Computed values

Calculations on the complex formed by O-site F and In-site Mg in bixbyite indium(III) oxide (charge 0, on the In site with 6 O at 2.18 Å, atom: F with 1 Mg at 2.17 Å, 3 In at 2.23 to 2.40 Å and 3 O at 2.71 to 2.78 Å, part of the defect) with PBEsol ΔSCF on r2SCAN geometries (remark: such values missed their lab check, which had only other elements) yield a F 1s core-level shift with respect to F_O in the +1 charge state of -0.49 eV.
Calculations on amorphous indium gallium oxide (1:1 In:Ga) with one O replaced by N (at an O site originally bonded to Ga at 1.82 Å, In at 2.03 Å, Ga at 2.11 Å) with DFT (r2SCAN) (remark: a learned potential made the glass; not checked against measurements, and a related check on crystals missed; one site in one model; includes a lasting rearrangement of the glass) yield a charge-state transition level (+1/−1) referenced to the VBM of 1.16 eV.
With r2SCAN+rVV10, we obtain for a 5-layer stack of MoS2 in AbA BcB CbC AcA CaC stacking (atomic planes listed from the bottom, A/B/C for anions and a/b/c for cations) (remark: not checked against measurements) an absolute Γ-point VBM position (referenced to the vacuum above) of -5.484 eV, a layer-projected weight of the valence band maximum (VBM) on layer 1 from the bottom of 6 %, a layer-projected weight of the valence band maximum (VBM) on layer 2 from the bottom of 31 %, a layer-projected weight of the valence band maximum (VBM) on layer 3 from the bottom of 40 %, a layer-projected weight of the valence band maximum (VBM) on layer 4 from the bottom of 19 % and a layer-projected weight of the valence band maximum (VBM) on layer 5 from the bottom of 3 %.
Calculations on an In atom (with a share of the trapped electrons; neighbours O at 2.18, 2.25, 2.32 and 2.45 Å; nearest metal Zn at 2.91 Å; 2.85 Å from the defect) at an O vacancy holding one H (charge -1; as H on metal; the missing O was bonded to 1 In, 1 Ga and 2 Zn; nearest metals Ga at 1.9 Å, Zn at 2.0 Å, Zn at 2.3 Å, In at 2.9 Å and Zn at 3.5 Å) in amorphous multicomponent oxide with In, Ga and Zn cations in a mole ratio of 1:3:6 with LAK ΔSCF on r2SCAN geometries (remark: not checked against measurements; a learned potential made the glass; it may ionize in a larger cell; metals trap two of the electrons, and in HSE06 such forms are almost never as stable as charge +1; without the cell's charged background, about 0.2 eV higher per unit of positive charge) yield an In 3d core-level binding energy shift relative to the In average in the defect-free film of -1.00 eV.
Calculations on the reaction Si2H6(g) → SiH3* + SiH3* (dissociative adsorption) at two neighbouring atoms of a step's edge (bare Si and bare Si) on otherwise H-covered Si(001)-2×1 with unrebonded SB steps (4.73 nm² cell) with r2SCAN+rVV10 (remark: this method missed its lab check on barriers; a spin crossing wasn't calculated; its electronic state is in doubt) yield an activation energy from the adsorbed state of 0.72 eV, a transition-state energy relative to the separated reactants of 0.34 eV, a reverse reaction barrier of 2.76 eV and a max(Ej − Ei) over all states i and later states j of the reaction path of 0.72 eV.
Calculations on a Ga atom (bonded to 5 O at 1.89 to 2.02 Å) in amorphous InGaZnO4 (cooled at 3 K/ps) (defect-free, quenched sample 8) with DFT (r2SCAN) (remark: such values missed their lab check; a learned potential made the glass) yield a C_Q(⁷¹Ga) of 12.0 MHz and an asymmetry parameter of the nuclear quadrupole interaction of 0.34.
Calculations on La,Ta co-doped antipolar orthorhombic Pbca Hf0.5Zr0.5O2 with 6.25% La and 6.25% Ta on the cation sites (zero external stress, random alloy modelled by one Hf14Zr14La2Ta2O64 SQS) with r2SCAN+rVV10 (remark: not checked against measurements) yield an energy referenced to the polar Pca21 structure of -16.8 meV per formula unit.
With r2SCAN + Landauer transport, we obtain for the Σ25 (534)[11-2] symmetric tilt grain boundary in CsCl-type RuAl (remark: this method missed its lab check on pure metals' clean boundaries) a specific resistance of 1.19 fΩ m², a mean electron reflection probability of 62.3 % and a Landauer–Büttiker conductance per unit area of 0.5213 ×10¹⁵ S/m².
With r2SCAN+rVV10, we obtain for the 180° domain wall on (11-20) in wurtzite Al0.917Gd0.083N (the armchair inversion boundary, one random arrangement of 240 sites) a lattice parameter a of a single domain of 3.163 Å and a c (single domain) of 5.050 Å.
With HSE06 on r2SCAN geometries, we obtain for Si-doped Ge (Fd-3m, 3.4×10²⁰ cm⁻³, 0.781 at.% substitutional Si) (periodic neutral impurities, r2SCAN lattice of the undoped host, spin-orbit coupling neglected, conduction band minimum taken at the L point) (remark: not checked against measurements; the band edge that is followed isn't the host's outermost in this method) a calculated EC − EV of the undoped host of 0.736 eV.
With r2SCAN+rVV10//rev-vdW-DF2, we obtain for Zn(C2H5)F on Mo(110) (remark: the same calculation in rev-vdW-DF2 missed its lab check on binding energies; some starts fell apart, so it may be short-lived) an adsorption Gibbs free energy ΔG_ads(T, p) at T = 200 °C and p = 10 Pa, harmonic approximation of -0.94 eV, an adsorption Gibbs free energy ΔG_ads(T, p) at T = 300 °C and p = 10 Pa, harmonic approximation of -0.67 eV and an adsorption Gibbs free energy ΔG_ads(T, p) at T = 400 °C and p = 10 Pa, harmonic approximation of -0.41 eV.
Calculations on an O atom (bonded to 3 In and 1 Zn; 3.65 Å from the defect) at an O vacancy holding two H (charge +2; as one H on metal and a hydroxyl; the missing O was bonded to 2 In, 1 Ga and 1 Zn; nearest metals Ga at 1.8 Å, In at 2.2 Å, Zn at 2.5 Å, In at 2.5 Å and In at 3.6 Å) in amorphous multicomponent oxide with In, Ga and Zn cations in a mole ratio of 2:3:1 with DFT (r2SCAN) (remark: not checked against measurements; a learned potential made the glass; without the cell's charged background, about 0.2 eV higher per unit of positive charge; with the core hole its sign may differ) yield an O 1s binding energy shift without final-state effects, relative to the O average in the defect-free film of -0.21 eV and an initial-state O 1s core-level binding energy shift relative to the same atom in the defect-free structure of 0.40 eV.
Calculations on an O atom (neighbours Ga at 1.89 Å (which has 5 O), In at 2.11 Å (6 O), In at 2.15 Å (6 O)) in amorphous In-Ga-O with In:Ga = 3:1 (non-defective cell, melt-quench realization 1, spectrum broadened by 1 eV, photon energies calibrated using the experimental ZnO peak) with r2SCAN with a full core hole (remark: not checked against measurements; a learned potential made the glass) yield an absolute height of the 1st of 2 peaks in the oxygen K-edge absorption spectrum of 0.98 Mb and a X-ray absorption cross-section σ at the 2nd of 2 O K-edge peaks of 0.75 Mb.
Calculations on one K atom on free-standing monolayer 1H-MoS2 with a vacancy of one Mo and three of its S neighbours (cut from the upper face) with HSE06+rVV10 on r2SCAN+rVV10 geometries (remark: not checked against measurements) yield an energy barrier for penetration through the sheet from above, measured from the landing site of 3.23 eV and a through-sheet diffusion barrier from below, starting at the landing site of 3.23 eV.
Calculations on AlH(CH3)Br_ads → Al(CH3)Br_ads + H_ads on aluminum-terminated Al3Ta(110) with harmonic transition-state theory on RPBE//rev-vdW-DF2 yield a log₁₀ of the forward rate constant kf (s⁻¹) at 200 °C of 7.3, a log₁₀ of the forward rate constant kf (s⁻¹) at 300 °C of 8.4, a log₁₀ of the forward rate constant kf (s⁻¹) at 400 °C of 9.3 and a log10 of the reaction probability per incident gas molecule at 300 °C of 0.0.
With TASK, we obtain for an O vacancy near the interface of amorphous Al2O3 on amorphous InGa3Zn2O8 (5.0 Å into the amorphous InGa3Zn2O8 from interface 2, at a site bonded to 2 Ga + 2 Zn) (remark: one site in one model; not converged with the cell's size; a lower structure may be missing; the same calculation in HSE06 missed its lab check) a defect effective U parameter centered on charge state +1 of -0.65 eV.
Calculations on H at an interstitial site in β-silicon nitride (charge -1, atom: N with 3 Si at 1.68 to 1.74 Å, 2.1 Å from the defect) with DFT (r2SCAN) yield a net Bader charge on N in the ground state of -2.31 e and a Δq_Bader(N) relative to the pristine bulk of 0.00 e.
With HSE06 ΔSCF on r2SCAN geometries, we obtain for an O atom (neighbours Ga at 1.77 Å (which has 3 O), Zn at 1.96 Å (4 O), Zn at 2.02 Å (4 O); 1.86 Å from the defect) at an O vacancy (charge +2; the missing O was bonded to 1 Ga and 2 Zn; nearest metals Zn at 2.0 Å, Ga at 2.0 Å, Zn at 2.5 Å, Zn at 3.2 Å and Ga at 3.2 Å) in amorphous Ga-Zn oxide (Ga:Zn = 1:5) (remark: not checked against measurements; a learned potential made the glass; without the cell's charged background, about 0.2 eV higher per unit of positive charge) an O 1s core-level binding energy shift relative to the O average in the defect-free film of 0.78 eV.
Calculations on the formation of 2 H* from surface-bound H2 on the (111) facet of Ir with CH2CHCH2 already adsorbed at an areal density of 2.9 nm⁻² (surface cell area 1.03 nm²) with RPBE//rev-vdW-DF2 (remark: the saddle is mainly another motion than the bond's breaking) yield an activation energy from the adsorbed reactant of 0.24 eV, a reverse activation energy relative to the separately adsorbed products of 0.85 eV and an Ea,app (from the gas-phase reactant) of 0.32 eV.
Calculations on the complex formed by Hf-site Si and an O interstitial in monoclinic hafnia (charge +1, spin 1/2, about C1 symmetry, nucleus: Si with 6 O at 1.72 to 1.88 Å, part of the defect, 1.83 Å from the atom with the most spin) with hybrid DFT (HSE06) (remark: the isotropic part lacks core polarization) yield an isotropic HFCC of ²⁹Si of 16.7 MHz and an axial component b of the ²⁹Si hyperfine tensor (A∥ = a + 2b) of -0.45 MHz.
With DFT (r2SCAN), we obtain for an O atom (bonded to 4 Zn; 3.39 Å from the defect) at an O vacancy (charge +2; the missing O was bonded to 1 In and 3 Zn; nearest metals Zn at 1.9 Å, In at 2.6 Å, Zn at 2.7 Å, Zn at 2.7 Å and Zn at 3.1 Å) in amorphous In-Zn oxide (In:Zn = 1:3) (remark: not checked against measurements; a learned potential made the glass; without the cell's charged background, about 0.2 eV higher per unit of positive charge; with the core hole its sign may differ) an O 1s binding energy shift without final-state effects, relative to the O average in the defect-free film of -0.46 eV and an initial-state O 1s core-level binding energy shift relative to the same atom in the defect-free structure of 0.11 eV.
Calculations on a substrate-free film comprising 5 (111) cation planes of the cubic ZrO2 crystal (P-43m) (1 HF(ads) per side per cell, cell area 45 Å²) with r2SCAN+rVV10 (remark: not checked against measurements) yield a relative energy of the parent bulk polymorph, referenced to bulk monoclinic P21/c of 88.4 meV per cation.
With optB88-vdW//r2SCAN+rVV10, we obtain for HfCl4 adsorbed on a full inhibitor layer of trimethoxy(propyl)silane (bound by Si(nPr)(OMe)3 + H* → SiC5H13O2* + CH4O; 1.6 per nm²) on amorphous Ta2O5 with 4.7 OH per nm² (1.27 nm² cell) (remark: not checked against measurements; one patch of a glass that a learned potential made; the slab has a lower form) an adsorption energy for molecular (undissociated) adsorption, negative if favorable of -1.49 eV.
With DD-RSH-CAM, we obtain for Sn-site Mo in alpha-stannous oxide a nearest-neighbour distance dNN of Mo (neighbour: O), charge +1 of 1.94 Å, an off-center distance of the Mo dopant, charge state +1 of 0.36 Å, a nearest-neighbour distance dNN of Mo (neighbour: O), charge 0 of 2.09 Å and an off-center distance of the Mo dopant, charge state 0 of 0.51 Å.